Calculated properties

crystal	symmetry	system	method	remark	result
TaMo8	I4/mmm, no. 139	point defect W_Mo (next to 6 Mo and 2 Ta), substituted fraction x = 1/24	hybrid DFT (HSE06)	-	density of states within about 0.4 eV of the Fermi level 0.427 states/eV per atom
Cd5S2Se3	C2	(100) surface, 18.9 Å film	r²SCAN+rVV10	-	theoretical band gap 1.0 eV
RbAgF2	R-3m	(10-10) surface, 5.9 Å film	DFT-PBEsol	-	electron affinity 3.4 eV
CaMg6VO8	P4/mmm	-	hybrid DFT (HSE06)	doubtful	theoretical widest gap near the Fermi level 2.317 eV
ordered YSc1.5In1.5N4	C2/m, no. 12	point defect Ge_N (site 3 of 5), substituted fraction x = 1/16	hybrid DFT (HSE06)	-	substitution energy 5.9 eV
CaRuSn	P4/nmm, no. 129	(100) slab, film thickness 6.8 Å	hybrid DFT (HSE06)	-	work function 3.6 eV
SrZn	Pnma, no. 62	(001) slab, film thickness 6.2 Å	hybrid DFT (HSE06)	-	work function 2.7 eV
LaRuIrAsP	C2221, no. 20	-	HISS	-	theoretical band gap 0.0 eV
Pt11Al5	P2/m, no. 10	point defect V_Pt^{0} (site 5 of 7), supercell size: 32 atoms, chemical potential limit: Pt-rich	PET-OMAD-S (machine-learned potential)	-	formation energy 1.8 eV
Zr2Nb	P4/nmm, no. 129	(100) slab, film thickness 8.3 Å	DFT (r2SCAN)	-	density of states within about 0.2 eV of the Fermi level 1.311 states/eV per atom
Ga8P5As3	P3m1	neutral P-on-Ga antisite (site 3 of 8), 48-atom cell, from the pure elements	DFT-PBEsol	-	formation energy 2.4 eV
CaSnF6	Fm-3m, no. 225	-	hybrid DFT (HSE06)	-	volume 19 Å³/atom
ordered Zn0.3Cd0.5Hg0.2Se0.2Te0.8	Pm, no. 6	-	PET-OMat-S (machine-learned potential)	-	bulk modulus 37 GPa
LaCoO3	Pnma, no. 62	point defect Cl_O (site 1 of 2), Cl doping level: 8.33%	DFT-PBEsol	-	lattice constant a 5.557 Å; lattice constant b 7.608 Å; lattice constant c 5.584 Å; mean distance from the doped site to its 2 nearest neighbours 2.144 Å; change in volume per atom 8.850 %
Co2Pt2NiAl	C2/m	(010) surface, 3.7 Å film	vdW-DF-cx	-	density of states within about 0.2 eV of the Fermi level 1.332 states/eV per atom; spin polarisation near the Fermi level -70.84 %; largest spin moment on one atom 1.815 μB
Cr5Co	Cmmm	-	DFT-PBEsol	doubtful	magnetic moment 0.4 μB/atom
HfZr2S3Se3	R3, no. 146	-	r²SCAN+D3(BJ)	-	electron effective mass 0.61 m_e
BeCd2SeTe2	Imm2	(010) surface, 4.3 Å film	DFT (r2SCAN)	-	electron affinity 3.0 eV
Sb2Se2Te	R-3m	Au substituting for Sb, 1 in 26	BEEF-vdW	-	substitution energy 1.2 eV
LaCo2Pt2Si	Cmmm, no. 65	-	DFT (LDA)	doubtful: it includes the strain energy of another functional's geometry	energy of mixing from LaPt4Si and LaCo4Si in the Cmmm structure -85.09 meV/atom
Y2CuO4	Cmce, no. 64	(110) slab, film thickness 9.8 Å	HISS	-	ionization potential 5.6 eV
Ga15CoN16	Im-3m, no. 229	-	hybrid DFT (HSE06)	-	theoretical widest gap near the Fermi level 2.080 eV; theoretical gap between filled and empty levels 2.080 eV
Ga2AlNP2	I-4m2, no. 119	(100) slab, film thickness 5.5 Å	hybrid DFT (HSE06)	-	electron affinity 4.5 eV
C15 ScCo2	-	point defect V_Co^{0}, 24 atoms/cell	DFT-PBEsol	-	density of states within about 0.4 eV of the Fermi level 1.175 states/eV per atom; spin polarisation near the Fermi level -31.74 %; net spin moment of the cell 10.5 μB; largest spin moment on one atom 0.930 μB